Calculated properties

| crystal | symmetry | functional | total magnetic moment per atom [μB per atom] |
|---|---|---|---|
| tetragonal Al1 B1 Cu2 Te4 | I-4 | r2SCAN meta-GGA | 0.00 |